rev-vdW-DF2 gives H2* on Mo(321) a zero-point energy change on adsorption of 0.09 eV, a net Bader charge on the adsorbate of -0.19 e, a work function change on adsorption (one adsorbate per 1.11 nm²) of -0.03 eV and a highest harmonic wavenumber of the adsorbate of 2406 cm-1.
rev-vdW-DF2 gives MoOI4 adsorbed on Mo/Si-terminated tetragonal MoSi2(110) a zero-point energy change on adsorption of 0.03 eV, a net Bader charge on the adsorbate of -1.75 e, a work function change on adsorption (one adsorbate per 1.25 nm²) of 0.76 eV and a highest harmonic wavenumber of the adsorbate of 526 cm-1.
rev-vdW-DF2 predicts that Rh(C2H4)2(acac) on Rh(111) (acac: acetylacetonate) has a zero-point energy change on adsorption of -0.06 eV, a net Bader charge on the adsorbate of -0.38 e, a work function change on adsorption (one adsorbate per 1.57 nm²) of -1.03 eV and a highest harmonic wavenumber of the adsorbate of 3113 cm-1.
rev-vdW-DF2 gives CH3C(CH3)O adsorbed on Ir(111) a zero-point energy change on adsorption of 0.03 eV, a net Bader charge on the adsorbate of -0.41 e, a work function change on adsorption (one adsorbate per 1.03 nm²) of -0.60 eV and a highest harmonic wavenumber of the adsorbate of 3022 cm-1.
rev-vdW-DF2 predicts that NO adsorbed on Ru(0001) has a zero-point energy change on adsorption of 0.06 eV, a net Bader charge on the adsorbate of -0.66 e, a work function change on adsorption (one adsorbate per 1.02 nm²) of 0.28 eV and a highest harmonic wavenumber of the adsorbate of 1396 cm-1.